Computed values

Ir3Co3Cr2 (space group #38) | r2SCAN | Cr spin moment magnitude (with SOC) 2.59 Bohr magnetons | Co spin moment magnitude (with SOC) 1.90 Bohr magnetons | Ir spin moment magnitude (with SOC) 0.51 Bohr magnetons | net spin moment with SOC 1.42 μB per formula unit
Lu2(CN2)3 (space group R-3c) | r2SCAN + spin-orbit coupling | energy separation of the spin-split valence bands 0.00 meV | spin-splitting parameter α of the valence band 0.00 eV Å | spin splitting of the conduction band 0.00 meV | conduction-band spin-splitting coefficient α 0.00 eV Å
AgCeNaS3 (space group #11) | r2SCAN | b-axis hole effective mass 1.3 mₑ | hole effective mass mh* at 21° to the [101] axis 25 mₑ
RhPd2O6 (space group #136) | r2SCAN | average Bader charge of Pd 1.57 e | average Bader charge of Rh 1.77 e | average Bader charge of O -0.82 e